{"formula": "RbIrNbO6", "sg": "Cm", "xc": "r2SCAN", "density [g/cm³]": 5.63, "energy above competing phases [meV/atom]": 23, "cohesive energy [eV/atom]": 5.30}
{"formula": "O1-lithium titanium disulfide", "xc": "r2SCAN", "density [g/cm³]": 3.06, "energy above competing phases [meV/atom]": -31, "cohesive energy [eV/atom]": 4.68, "states at Fermi level [per eV per atom]": 0.31}
{"formula": "ZrNb2SnH6", "sg": "I4/mmm", "xc": "r2SCAN", "density [g/cm³]": 6.75, "energy above competing phases [meV/atom]": 87, "cohesive energy [eV/atom]": 3.84, "states at Fermi level [per eV per atom]": 0.28}
{"formula": "ScMoO2", "sg": "C2/c", "xc": "r2SCAN+U", "density [g/cm³]": 5.14, "energy above competing phases [meV/atom]": 277}
{"formula": "CdSe2O5", "sg": "C2/c", "xc": "r2SCAN+D4", "density [g/cm³]": 4.91, "energy above competing phases [meV/atom]": -4}
{"formula": "PtWO4", "sg": "P-1", "xc": "r2SCAN+U", "density [g/cm³]": 9.53}
{"formula": "Li4CuHgGe2", "sg": "P-4m2", "xc": "r2SCAN+rVV10", "density [g/cm³]": 6.28, "energy above competing phases [meV/atom]": 5, "cohesive energy [eV/atom]": 2.76, "states at Fermi level [per eV per atom]": 0.21}
{"formula": "Li2Ni19Si6O32", "sg": "C2/m", "xc": "r2SCAN", "density [g/cm³]": 5.58, "energy above competing phases [meV/atom]": 15, "cohesive energy [eV/atom]": 5.35}
{"formula": "tetragonal La4310", "measured": "La4Ni3O10 (Fmmm): density 7.16 g/cm³ (powder, 298 K, from literature cell parameters, X-ray density)", "xc": "r2SCAN", "density [g/cm³]": 7.23, "energy above competing phases [meV/atom]": 10, "cohesive energy [eV/atom]": 6.10, "states at Fermi level [per eV per atom]": 0.09}
{"formula": "Hf2V2O9", "sg": "C2/m", "xc": "r2SCAN+U", "density [g/cm³]": 5.34, "energy above competing phases [meV/atom]": 16}
{"formula": "YCu2Si2", "sg": "I4/mmm", "xc": "PBEsol", "density [g/cm³]": 5.92, "energy above competing phases [meV/atom]": -102, "states at Fermi level [per eV per atom]": 0.24}
{"formula": "Sr4Dy4AgCu2AuTe6Se6", "sg": "Pm", "xc": "r2SCAN+rVV10", "density [g/cm³]": 6.84, "energy above competing phases [meV/atom]": 38}
{"formula": "Fe3Ag3Au2", "sg": "P4/mmm", "xc": "r2SCAN", "density [g/cm³]": 11.92, "energy above competing phases [meV/atom]": 59, "cohesive energy [eV/atom]": 3.67, "states at Fermi level [per eV per atom]": 0.42}
{"formula": "La3CdRh4O14", "sg": "C2", "xc": "r2SCAN", "density [g/cm³]": 6.95, "energy above competing phases [meV/atom]": 21, "cohesive energy [eV/atom]": 5.30, "states at Fermi level [per eV per atom]": 0.23}
{"formula": "Bi4CoRh3Te4", "sg": "R3", "xc": "r2SCAN+rVV10", "density [g/cm³]": 10.40, "energy above competing phases [meV/atom]": 32, "cohesive energy [eV/atom]": 3.89}
{"formula": "α-PbO2-type tin dioxide", "measured": "SnO2 (cassiterite, P42/mnm): density 6.95 g/cm³ (single crystal); SnO2 (rutile, P42/mnm): cohesive energy 330 kcal/mol", "xc": "r2SCAN", "density [g/cm³]": 7.03, "energy above competing phases [meV/atom]": 17, "cohesive energy [eV/atom]": 4.83}
{"formula": "ErPdHg", "sg": "P-62m", "xc": "r2SCAN", "density [g/cm³]": 12.62, "energy above competing phases [meV/atom]": -15, "states at Fermi level [per eV per atom]": 0.66}
{"formula": "MoB2S4", "sg": "P6_3/mmc", "xc": "r2SCAN+rVV10", "density [g/cm³]": 3.75, "energy above competing phases [meV/atom]": 13, "cohesive energy [eV/atom]": 5.11}
{"formula": "Dy2GeSe", "sg": "C2/c", "xc": "r2SCAN", "density [g/cm³]": 8.00, "energy above competing phases [meV/atom]": -26, "states at Fermi level [per eV per atom]": 0.11}
{"formula": "SiTeSe", "sg": "C2/m", "xc": "r2SCAN+rVV10", "density [g/cm³]": 4.11, "energy above competing phases [meV/atom]": 32, "cohesive energy [eV/atom]": 3.60}
{"formula": "Mg2Ti3WN6", "sg": "R3m", "xc": "r2SCAN", "density [g/cm³]": 6.58, "energy above competing phases [meV/atom]": 28, "cohesive energy [eV/atom]": 6.02, "states at Fermi level [per eV per atom]": 0.21}
{"formula": "Pm2Si2O7", "sg": "P2_1/c", "xc": "r2SCAN", "density [g/cm³]": 5.07, "energy above competing phases [meV/atom]": -26}
{"formula": "HoNi2RuB2", "sg": "Cmmm", "xc": "PBEsol", "density [g/cm³]": 9.88, "states at Fermi level [per eV per atom]": 0.24}
{"formula": "LiSrAlF6", "sg": "P-31c", "measured": "density 3.45 g/cm³ (trigonal, 300 K)", "xc": "r2SCAN", "density [g/cm³]": 3.43, "energy above competing phases [meV/atom]": -2, "cohesive energy [eV/atom]": 5.23}